α-cristobalite SiO$_{2}$(101) surface with 4.9 single silanol groups per nm², N atom (in H3N2Ni; bonded to 2 H, N and Ni) of the adsorbed product of the step O-Ni(acac)* + N2H4 → O-Ni(NHNH2)* + Hacac (earlier: Ni(acac)2 binds at O-H and loses acac as Hacac), θ = 0.61 nm⁻²
functional: r2SCAN on r2SCAN+rVV10 geometries
remark: the product may have lower forms
Bader charge of N (ground state): -0.82 e
Bader charge of N (with the core hole, counting its charge): -0.97 e
adsorbate's gain of Bader electrons with the core hole (which overstates the charge transfer): 0.26